We ran one-shot HSE06 on r2SCAN+rVV10 orbitals and geometries on a free-standing (001) film of 6 cation layers cut from polar orthorhombic (Pca21) Hf0.5Zr0.5O2 (polar axis c, Hf and Zr in alternate planes, with 2 × (O added as a peroxide) on each face per 26 Å² cell, faces named by its polarization as cut) (remark: not checked against measurements; the film left that phase as it relaxed, and what it became depends on the search) and found that its excess energy per surface area (mean of both faces, relative to the crystal and free O2 at 0 K) is 2.033 J/m² and its energy relative to the bulk monoclinic (P21/c) phase and free O2 at 0 K is 625.9 meV per cation.

When a self-supporting (011)-cut sheet of orthorhombic HfO₂ (polar space group Pmn2_1, No. 31) made up of 3 layers of cations (surfaces labeled by the direction of P in the as-cut film, nothing adsorbed, axes of the 3.4 × 5.1 × 3.8 Å cell) is calculated with one-shot HSE06 on r2SCAN+rVV10 orbitals and geometries (remark: not checked against measurements; the film left that phase as it relaxed, and what it became depends on the search), the excess energy per surface area (mean of both faces, relative to the crystal) is 0.903 J/m² and the energy relative to the bulk monoclinic (P21/c) phase is 544.3 meV per cation.

When a free-standing (101) film of 8 cation layers cut from polar orthorhombic (Pca21) ZrO2 (polar axis c, 1×2 cell, with 3 × (OH⁻ added on the positive face and H⁺ added on the negative face) per 74 Å² cell) is calculated with LDA on r2SCAN+rVV10 geometries (remark: not checked against measurements; includes the effect of the field from its faces' net charge), the excess energy per surface area (mean of both faces, relative to the crystal and free H2O at 0 K) is 1.130 J/m², the energy relative to the bulk monoclinic (P21/c) phase and free H2O at 0 K is 367.0 meV per cation and the energy change from the bare film (per pair of charges put on the faces, taking up H2O, negative if favorable) is -2.755 eV.